Simulation summary

Q: What does PET-OMat-S (machine-learned potential) give for Mn4Ir3RhSi4 (space group Pm) (-0.8% uniaxial strain along [010])?
A: The E_strain is 0.546 meV/atom and the stress along the uniaxial loading direction (positive for tension) is -1.537 GPa.

Q: What does DFT-PBE give for a free-standing 2D crystal of PbGeCTe (under an in-plane biaxial strain of -1%)?
A: The E_strain is 3.700 meV/atom and the average in-plane stress (tensile positive) is -2.474 N/m.

Q: What does PET-MAD-S 1.6 (machine-learned potential) give for CuIn4 (space group I4/mmm) (+2% uniaxial strain along [001]) (remark: doubtful: it relaxed to a cell whose proportions differ from the given one's by over 8%)?
A: The E_strain is 0.577 meV/atom and the stress along the uniaxial loading direction (positive for tension) is 0.472 GPa.

Task: estimate the MEAM (force field) result for tetragonal FeCo3 (space group P4/mmm) (+1% (001) biaxial strain).
Answer: E_strain 1.494 meV/atom and ⟨σ∥⟩ (tension positive) 2.081 GPa

Task: estimate the PET-MAD-S 1.6 (machine-learned potential) result for cubic tungsten dinitride (space group Fd-3m) ([001] axis strained uniaxially by +4.5%).
Answer: E_strain 6.833 meV/atom and stress along the uniaxial loading direction (positive for tension) 1.945 GPa

Q: What does MACE-MPA-0 (machine-learned potential) give for orthorhombic B4P2AsSb (space group Pmm2) (uniaxially strained by +2% along [001], zero transverse strain)?
A: The E_strain is 3.908 meV/atom and the stress along the uniaxial loading direction (positive for tension) is 4.468 GPa.

Q: What does DFT (LDA) give for zuktamrurite (iron diphosphide) (+3% (001) biaxial strain)?
A: The E_strain is 35.26 meV/atom and the ⟨σ∥⟩ (tension positive) is 14.84 GPa.

Task: estimate the revPBE result for BaCaNb2O6 (space group P4/mmm) (-4.5% biaxial strain in the (001) plane, other dimensions held).
Answer: E_strain 81.65 meV/atom and ⟨σ∥⟩ (tension positive) -24.34 GPa

Task: estimate the PET-OMAD-S (machine-learned potential) result for rhombohedral TaMo (space group R-3m) (+4.5% (0001) biaxial strain).
Answer: E_strain 54.74 meV/atom and ⟨σ∥⟩ (tension positive) 12.57 GPa

Q: What does rev-vdW-DF2 give for trigonal TiSn3S7Se (space group P3m1) ([11-20] axis strained uniaxially by -4.5%)?
A: The E_strain is 17.75 meV/atom and the stress along the uniaxial loading direction (positive for tension) is -5.641 GPa.

Q: What does PET-OMat-S (machine-learned potential) give for Ga3AlO6 (space group Cm) (-0.8% biaxial strain in the (001) plane)?
A: The E_strain is 1.455 meV/atom and the ⟨σ∥⟩ (tension positive) is -2.736 GPa.

Task: estimate the PET-OMAD-S+D3(BJ) (machine-learned potential) result for trigonal MgZn3O4 (space group P3m1) ([1-100] axis strained uniaxially by -1.6%).
Answer: E_strain 1.048 meV/atom and stress along the uniaxial loading direction (positive for tension) -1.755 GPa

Q: What does DFT-PBEsol give for orthorhombic SrCaRu2O6 (space group Amm2) ([001] axis strained uniaxially by +1.6%)?
A: The E_strain is 1.248 meV/atom and the stress along the uniaxial loading direction (positive for tension) is 2.544 GPa.

Task: estimate the DFT-PBEsol result for trigonal InGa2P3 (space group P3m1) (uniaxially strained by -3% along [0001], zero transverse strain).
Answer: E_strain 10.04 meV/atom and stress along the uniaxial loading direction (positive for tension) -4.999 GPa

Task: estimate the PBE+D3(BJ) result for rhombohedral InGaSeTe (space group R3m) (-3% (0001) biaxial strain).
Answer: E_strain 14.61 meV/atom and ⟨σ∥⟩ (tension positive) -2.729 GPa

Task: estimate the MACE-MPA-0 (machine-learned potential) result for trigonal MgCd3Zn4O8 (space group P3m1) ([0001] axis strained uniaxially by +1%).
Answer: E_strain 0.555 meV/atom and stress along the uniaxial loading direction (positive for tension) 1.290 GPa